DFT results

| formula | system | theory | remark | expansion perpendicular to the domain wall [pm] |
|---|---|---|---|---|
| the 180° domain wall on (10-10) in wurtzite GaN | the zigzag inversion boundary IDB*, at -1% biaxial strain across the polar axis | r2SCAN+rVV10 | this method missed its lab check | 4 |
| (21-30) 180° domain wall in wurtzite InN | IDB* model, kink interval 2½ cells, step mechanism: kink motion, biaxial strain (in the plane perpendicular to the polarization axis): -4% | r2SCAN+rVV10 | this method missed its lab check; one structure has almost no gap | 7 |
| the 180° domain wall on (21-30) in wurtzite ZnO | an IDB* with a kink every 2½ cells, whose step moves those kinks, at -3% biaxial strain across the polar axis | r2SCAN+rVV10 | this method missed its lab check | 10 |